rutile (titanium dioxide), Ti-site Re, spin magnetic moments of 2 and 3 μB in charge states +1 and 0, respectively, metastable in charge state +1 / HISS (remark: depends on the cell's size; such values missed their lab check) / relaxation energy in charge state +1, from the equilibrium geometry of charge state 0 0.98 eV / S_HR in charge state +1, from the geometry of charge state 0 14 / effective phonon energy at charge +1, +1/0 configuration coordinate 62 meV / relaxation energy in charge state 0, from the equilibrium geometry of charge state +1 0.95 eV / S_HR in charge state 0, from the geometry of charge state +1 14 / effective phonon energy at charge 0, +1/0 configuration coordinate 60 meV